With r²SCAN, we obtain for K₂ZnGe₂O₆ in C222₁ an average vibrational frequency of the potassium atoms of 114 1/cm, an average vibrational frequency of the zinc atoms of 187 1/cm, an average vibrational frequency of the germanium atoms of 294 1/cm and an average vibrational frequency of the oxygen atoms of 445 1/cm.
Calculations on GaWMoO6 in Pc with r²SCAN+U yield an average vibrational frequency of the gallium atoms of 224 1/cm, an average vibrational frequency of the tungsten atoms of 179 1/cm, an average vibrational frequency of the molybdenum atoms of 243 1/cm and an average vibrational frequency of the oxygen atoms of 468 1/cm.
With r²SCAN+rVV10, we obtain for Ba₂MgBiAs in Cmc2₁ an average vibrational frequency of the barium atoms of 83 1/cm, an average vibrational frequency of the magnesium atoms of 199 1/cm, an average vibrational frequency of the bismuth atoms of 72 1/cm and an average vibrational frequency of the arsenic atoms of 122 1/cm.
With r²SCAN, we obtain for SrCaB₅O₉Cl·H₂O in P1 an average vibrational frequency of the strontium atoms of 114 1/cm, an average vibrational frequency of the calcium atoms of 191 1/cm, an average vibrational frequency of the hydrogen atoms of 1681 1/cm, an average vibrational frequency of the boron atoms of 889 1/cm, an average vibrational frequency of the oxygen atoms of 564 1/cm and an average vibrational frequency of the chlorine atoms of 139 1/cm.
With r²SCAN, we obtain for BaRh₂Ge₄S₆ in Pbca an average vibrational frequency of the barium atoms of 79 1/cm, an average vibrational frequency of the rhodium atoms of 199 1/cm, an average vibrational frequency of the germanium atoms of 194 1/cm and an average vibrational frequency of the sulfur atoms of 258 1/cm.
With r²SCAN+rVV10, we obtain for CaAgSb in P63mc an average vibrational frequency of the calcium atoms of 162 1/cm, an average vibrational frequency of the silver atoms of 86 1/cm and an average vibrational frequency of the antimony atoms of 113 1/cm.
With r²SCAN+U, we obtain for MgCoSnO₄ in Imma an average vibrational frequency of the magnesium atoms of 329 1/cm, an average vibrational frequency of the cobalt atoms of 214 1/cm, an average vibrational frequency of the tin atoms of 213 1/cm and an average vibrational frequency of the oxygen atoms of 448 1/cm.
With r²SCAN+rVV10, we obtain for SbTeSe in C2/m an average vibrational frequency of the antimony atoms of 97 1/cm, an average vibrational frequency of the tellurium atoms of 92 1/cm and an average vibrational frequency of the selenium atoms of 125 1/cm.
Calculations on Cr₂UO₆ in P3̄1m with r²SCAN+U yield an average vibrational frequency of the chromium atoms of 311 1/cm, an average vibrational frequency of the uranium atoms of 162 1/cm and an average vibrational frequency of the oxygen atoms of 430 1/cm.
With r²SCAN+rVV10, we obtain for boron thiophosphate (BPS₄) in I222 an average vibrational frequency of the boron atoms of 593 1/cm, an average vibrational frequency of the phosphorus atoms of 415 1/cm and an average vibrational frequency of the sulfur atoms of 265 1/cm.
Calculations on HfCrSi in Pnma with r²SCAN yield an average vibrational frequency of the hafnium atoms of 126 1/cm, an average vibrational frequency of the chromium atoms of 214 1/cm and an average vibrational frequency of the silicon atoms of 336 1/cm.
Calculations on ZnNiF4 in P-1 with r²SCAN+U yield an average vibrational frequency of the zinc atoms of 186 1/cm, an average vibrational frequency of the nickel atoms of 216 1/cm and an average vibrational frequency of the fluorine atoms of 302 1/cm.
Calculations on monopotassium phosphoramidate (KPO₃NH₃) in P2₁/c with r²SCAN yield an average vibrational frequency of the potassium atoms of 131 1/cm, an average vibrational frequency of the phosphorus atoms of 611 1/cm, an average vibrational frequency of the oxygen atoms of 471 1/cm, an average vibrational frequency of the nitrogen atoms of 681 1/cm and an average vibrational frequency of the hydrogen atoms of 1743 1/cm.
Calculations on Ni₂SeS in Cmm2 with r²SCAN yield an average vibrational frequency of the nickel atoms of 178 1/cm, an average vibrational frequency of the selenium atoms of 151 1/cm and an average vibrational frequency of the sulfur atoms of 268 1/cm.
Calculations on MgAsS₃ in C2/m with r²SCAN+rVV10 yield an average vibrational frequency of the magnesium atoms of 221 1/cm, an average vibrational frequency of the arsenic atoms of 231 1/cm and an average vibrational frequency of the sulfur atoms of 238 1/cm.
Calculations on LiCa3SbO6 in R-3c with r²SCAN yield an average vibrational frequency of the lithium atoms of 278 1/cm, an average vibrational frequency of the calcium atoms of 220 1/cm, an average vibrational frequency of the antimony atoms of 252 1/cm and an average vibrational frequency of the oxygen atoms of 395 1/cm.
Calculations on Y₃Pd in Pnma with r²SCAN yield an average vibrational frequency of the yttrium atoms of 113 1/cm and an average vibrational frequency of the palladium atoms of 94 1/cm.
With r²SCAN, we obtain for NaMgBO₃ in C2/c an average vibrational frequency of the sodium atoms of 182 1/cm, an average vibrational frequency of the magnesium atoms of 332 1/cm, an average vibrational frequency of the boron atoms of 918 1/cm and an average vibrational frequency of the oxygen atoms of 478 1/cm.
With r²SCAN+rVV10, we obtain for NaAlTe₂ in I4/mcm an average vibrational frequency of the sodium atoms of 93 1/cm, an average vibrational frequency of the aluminum atoms of 275 1/cm and an average vibrational frequency of the tellurium atoms of 95 1/cm.
Calculations on Ti₆Si₂B in P6̄2m with r²SCAN yield an average vibrational frequency of the titanium atoms of 246 1/cm, an average vibrational frequency of the silicon atoms of 311 1/cm and an average vibrational frequency of the boron atoms of 484 1/cm.
Calculations on RbLuO₂ in R3̄m with r²SCAN yield an average vibrational frequency of the rubidium atoms of 104 1/cm, an average vibrational frequency of the lutetium atoms of 134 1/cm and an average vibrational frequency of the oxygen atoms of 370 1/cm.
Calculations on NbNiIn in F4̄3m with r²SCAN yield an average vibrational frequency of the niobium atoms of 177 1/cm, an average vibrational frequency of the nickel atoms of 218 1/cm and an average vibrational frequency of the indium atoms of 151 1/cm.
With r²SCAN, we obtain for BaPd₂As₂ in I4/mmm an average vibrational frequency of the barium atoms of 95 1/cm, an average vibrational frequency of the palladium atoms of 108 1/cm and an average vibrational frequency of the arsenic atoms of 147 1/cm.
With r²SCAN, we obtain for CaScRuO₆ in P3̄1c an average vibrational frequency of the calcium atoms of 191 1/cm, an average vibrational frequency of the scandium atoms of 236 1/cm, an average vibrational frequency of the ruthenium atoms of 256 1/cm and an average vibrational frequency of the oxygen atoms of 410 1/cm.
With r²SCAN, we obtain for PrRh₂Ge₂ in I4/mmm an average vibrational frequency of the praseodymium atoms of 103 1/cm, an average vibrational frequency of the rhodium atoms of 163 1/cm and an average vibrational frequency of the germanium atoms of 187 1/cm.
Calculations on Ni₂GaO₄ in Fd3̄m with r²SCAN+U yield an average phonon frequency ⟨ω⟩ of 345 1/cm, a Debye temperature from the mean phonon frequency of 663 K, a max. phononic bandgap width of 34 1/cm, a ZPVE of 64.2 meV/atom and a specific heat capacity at constant volume cV (T = 298 K) of 0.544 kJ/(kg K).
With r²SCAN, we obtain for Cu3Au-type VIr₃ an average vibrational frequency of the vanadium atoms of 210 1/cm and an average vibrational frequency of the iridium atoms of 144 1/cm.
Calculations on Na₄CuAuAs₂ in C2/m with r²SCAN yield an average vibrational frequency of the sodium atoms of 145 1/cm, an average vibrational frequency of the copper atoms of 138 1/cm, an average vibrational frequency of the gold atoms of 76 1/cm and an average vibrational frequency of the arsenic atoms of 145 1/cm.
Calculations on LaBiAl₂O₆ in Imm2 with r²SCAN yield an average vibrational frequency of the lanthanum atoms of 131 1/cm, an average vibrational frequency of the bismuth atoms of 100 1/cm, an average vibrational frequency of the aluminum atoms of 418 1/cm and an average vibrational frequency of the oxygen atoms of 432 1/cm.
Calculations on C15 TiCo₂ with r²SCAN yield an average vibrational frequency of the titanium atoms of 174 1/cm and an average vibrational frequency of the cobalt atoms of 214 1/cm.
Calculations on rubidium hydrogen sulfate (RbHSO₄) in P2₁/c with r²SCAN yield an average vibrational frequency of the rubidium atoms of 74 1/cm, an average vibrational frequency of the hydrogen atoms of 1635 1/cm, an average vibrational frequency of the sulfur atoms of 668 1/cm and an average vibrational frequency of the oxygen atoms of 489 1/cm.
With r²SCAN, we obtain for SrRuO4 in I41/a an average vibrational frequency of the strontium atoms of 130 1/cm, an average vibrational frequency of the ruthenium atoms of 222 1/cm and an average vibrational frequency of the oxygen atoms of 396 1/cm.